A freestanding 4.1 nm thick membrane with (001) surface orientation, made of TaAs (tantalum monoarsenide) [No. 109] (28 atomic layers, unlike faces with the top one Ta-terminated) was studied in PBEsol on rescaled r2SCAN geometries (remark: this method missed its lab check on elements' work functions; the relaxation wasn't fully converged), where its work function Φ averaged over both faces equals 4.63 eV.
Within DD-r2SCAN, a substitutional nickel impurity at the gallium site in cubic gallium monophosphide (in its lowest form at each charge) (remark: not checked against measurements) is found to have an Ω_rel for q = -1 with E_F at the valence-band maximum of -4.7 Å3, a relaxation volume for q = -1, E_F at the CBM of -1.8 Å3, a linear strain dependence of the formation energy under in-plane biaxial tension on (001), defect charge -1, Fermi level pinned at the valence band edge of 30 meV/%, a rate of change of the formation energy with uniaxial-stress tensile strain along [110], q = -1, Fermi energy at the valence band edge, lowest value over orientations of -1 meV/% and a maximum strain derivative of the defect formation energy over orientations, uniaxial tension along [110], charge state -1, Fermi level at the VBM of 30 meV/%.
TiAl (titanium monoaluminide) [No. 123] (L10 structure, in compression along [110], other stresses relaxed) was studied in RPBE, where its σ_true (compression positive) at compressive strain ε = 12% equals 26.8 GPa.
Au_i at the 30° Shockley partial in Si (elemental silicon) [No. 227] (Burgers vector 1/6⟨112⟩, line along ⟨110⟩, glide plane (111), core structure: glide set, with its core atoms paired along the line, one defect per 15.4 Å of line) was studied in dielectric-dependent r2SCAN hybrid on r2SCAN geometries (remark: the same calculation in r2SCAN missed its lab check), where its segregation energy to the dislocation for charge state +1, sign chosen so that positive means attraction equals 1.42 eV.
Within r2SCAN+rVV10, a substitutional potassium impurity at the aluminum site in AlGaSb2 [No. 115] (an ordered alloy) is found to have a number of unpaired electrons (q = 0) of 0.0, a number of unpaired electrons (q = -1) of 1, a number of unpaired electrons (q = -2) of 0.0 and a μ_K in the PAW sphere at defect charge state q = -1 of 0.01 μB.
Within r2SCAN+rVV10//rev-vdW-DF2, the surface reaction SiH4_ad → SiH3_ad + H_ad on Si-terminated MoSi2(112) (tetragonal phase) in the presence of 6.5 coadsorbed I per nm² (1.24 nm² cell) (remark: the same calculation in rev-vdW-DF2 missed its lab check on clean surfaces' barriers; the surface itself rearranges; the layer rearranges into a lower form than its reference; the layer has a lower arrangement that the search missed) is found to have an activation barrier for the back reaction starting from separately adsorbed products of 1.06 eV.
the surface reaction Ta(CH3)3Cl2(a) → Ta(CH3)3Cl(a) + Cl(a) on the Al termination of Al3Ta(110) in the presence of 17.2 preadsorbed Al atoms per nm² (1.4 nm² cell) was studied in optB88-vdW//rev-vdW-DF2 (remark: the same calculation in rev-vdW-DF2 missed its lab check on clean surfaces' barriers), where its transition-state energy relative to the adsorbed reactant equals 0.32 eV and its E_a,app (from the gas-phase reactant) equals -0.29 eV.
Within ωB97X-D3(BJ), the transition structure for gas-phase silyl-group transfer between SiH3N(CH3)2 and Si2Cl6 to form CH3N(CH3)SiH2SiCl3 and SiHCl3 (singlet path) is found to have a r_Si–H (forming bond) of 1.52 Å and a forming-bond Si-H Mayer BO of 0.63.
Within DFT (PBEsol), perovskite BaZrO3 with 1 Ga for Zr and 1 F for O in 8 formula units (lowest arrangement found, stress-free, space group P1, pseudocubic axes a ≤ b ≤ c) (remark: the same calculation in PBEsol on the r2SCAN+rVV10 structure missed its lab check; its symmetry isn't settled) is found to have an optical relative permittivity parallel to a of 4.83, a bb component of the electronic dielectric tensor of 4.83 and an optical-frequency dielectric constant for E ∥ c of 4.78.
a single Ir adatom at a B step (with a triangular microfacet) of fcc Co(111) was studied in transition-state theory on RPBE (remark: the same calculation in r2SCAN+rVV10 missed its lab check on barriers; the adatom is metastable, as it's lower once it enters or rearranges the surface), where its single-path rate of terrace migration by hopping at 25 °C equals 1e+10 s⁻¹ and its single-path rate of terrace migration by hopping at 100 °C equals 2.9e+10 s⁻¹.
polar orthorhombic (Pca21) ZrO2 with Ga on 3.12% of the cation sites and V on 3.12% of the cation sites (stress-free, one quasi-random Zr30GaVO64 cell, lowest unconstrained path found for polarization reversal in 32 formula units) was studied in r2SCAN+rVV10 (remark: not checked against measurements), where its ferroelectric switching barrier equals 9.2 meV per formula unit.
Within RPBE, VN (vanadium(III) nitride) [No. 225] (in tension along [100], other stresses relaxed) (remark: in r2SCAN the structure is unstable, or nearly so, even before it's strained) is found to have a true stress at 15% tensile strain of 26.8 GPa and a true stress at 17.5% tensile strain of 26.3 GPa.